Na2GeHfSe4 (P2/m, monoclinic) | r2SCAN meta-GGA | lattice parameter a 6.958 angstrom | b-axis length 3.939 angstrom | c-axis length 7.152 angstrom
Mo5Ta7W4 (P-43m, cubic) | optB88-vdW | 589 nm reflectivity 55.40 % | RI at 589 nm 3.367 | optical extinction coefficient at a wavelength of 589 nm 3.336 | optical extinction coefficient at a wavelength of 193 nm 3.072
Cu2Ag7(100) (C2/m, monoclinic), 17.3 Å slab | HSE06 hybrid DFT | calculated band-gap energy 0.00 eV
tetratantalum hafnium pentacarbide (HfTa4C5) (I4/m, tetragonal), (110) surface, 10.0 Å slab | r2SCAN meta-GGA | mean nearest-neighbour (NN) spacing 2.110 angstrom | distance between the top and bottom atomic planes of the slab 9.106 angstrom | closest atom–atom distance 1.988 angstrom